Calculated properties

formula  space group  system  method  remark  result
Mo5Al  No. 10  -  r²SCAN+D3(BJ)-ATM  -  electronic density of states near the Fermi level (within about 0.4 eV) 0.808 states/eV per atom
ZrCo4Cu  F-43m  -  DFT (PBEsol)  -  electronic density of states near the Fermi level (within about 0.4 eV) 1.222 states/eV per atom; spin polarisation near the Fermi level -56.16 %; GH 70.69 GPa; polycrystalline Young's modulus (Hill) 188.3 GPa; elastic stiffness constant C11 267.5 GPa; elastic stiffness constant C12 146.1 GPa
ZrMo2N3  No. 129  -  HISS  -  electronic density of states near the Fermi level (within about 0.4 eV) 0.392 states/eV per atom
Ti6HfNb2In3  No. 65  -1.2% (001) biaxial strain  r²SCAN+rVV10+SOC  -  electronic density of states near the Fermi level (within about 0.4 eV) 1.051 states/eV per atom; energy relative to the unstrained structure 2.407 meV/atom; mean in-plane stress σ∥ (positive = tensile) -1.789 GPa
HfScPdAu3  No. 44  -  HISS  -  electronic density of states near the Fermi level (within about 0.4 eV) 0.248 states/eV per atom; ΔE_mix vs. P4mm Sc2PdAu3 and P4mm Hf2PdAu3 -26.79 meV/atom
ZrScRh10  No. 12  uniaxial [100] strain of -1.5%  HISS  -  electronic density of states near the Fermi level (within about 0.4 eV) 0.648 states/eV per atom; energy relative to the unstrained structure 2.159 meV/atom; uniaxial normal stress (compression negative) -3.368 GPa
Sc3Ru2Au  P4/mmm  -  hybrid DFT (HSE06)  -  electronic density of states near the Fermi level (within about 0.4 eV) 0.325 states/eV per atom
Sr5CaMg2Ag4  No. 139  -  DFT (r2SCAN)  -  electronic density of states near the Fermi level (within about 0.4 eV) 0.754 states/eV per atom; GH 11.80 GPa; polycrystalline Young's modulus (Hill) 30.93 GPa; elastic stiffness constant C11 45.69 GPa; elastic stiffness constant C12 17.41 GPa; elastic stiffness constant C13 21.33 GPa
Sr3AgPd2Zn3Ga3  No. 8  -  DFT (LDA)  -  electronic density of states near the Fermi level (within about 0.4 eV) 0.491 states/eV per atom
MnWB4  Immm  -  r²SCAN+rVV10  -  electronic density of states near the Fermi level (within about 0.4 eV) 0.384 states/eV per atom; spin polarisation near the Fermi level 25.42 %; highest spin magnetic moment among all atomic sites 3.448 μ_B
Zn3Y2Mn  No. 123  -  AM05  -  electronic density of states near the Fermi level (within about 0.4 eV) 0.830 states/eV per atom; spin polarisation near the Fermi level -17.47 %; highest spin magnetic moment among all atomic sites 3.398 μ_B
CaNi4O8  No. 166  -  DFT (LDA)  -  electronic density of states near the Fermi level (within about 0.4 eV) 0.557 states/eV per atom; spin polarisation near the Fermi level 23.65 %; highest spin magnetic moment among all atomic sites 1.317 μ_B
MgWSe4  No. 13  -  DFT (PBEsol)  -  electronic density of states near the Fermi level (within about 0.4 eV) 0.302 states/eV per atom; GH 18.24 GPa; polycrystalline Young's modulus (Hill) 49.42 GPa; Poisson's ratio from the Hill-averaged bulk and shear moduli 0.355; polycrystalline longitudinal sound velocity 3.591 km/s; shear sound speed (polycrystalline) 1.703 km/s
BaEu5Ca2Mg4  No. 139  -  DFT (PBEsol)  -  electronic density of states near the Fermi level (within about 0.4 eV) 2.754 states/eV per atom; spin polarisation near the Fermi level 66.15 %; GH 10.82 GPa; polycrystalline Young's modulus (Hill) 27.41 GPa; max. Γ phonon freq. (computed cell) 178.6 cm-1; highest spin magnetic moment among all atomic sites 7.004 μ_B
Cr2MoMn  No. 166  -  AM05  doubtful  electronic density of states near the Fermi level (within about 0.4 eV) 1.382 states/eV per atom; spin polarisation near the Fermi level 16.33 %; highest spin magnetic moment among all atomic sites 1.188 μ_B
YSi  P21/m  -  DFT (r2SCAN)  -  electronic density of states near the Fermi level (within about 0.4 eV) 0.499 states/eV per atom; max. Γ phonon freq. (computed cell) 338.0 cm-1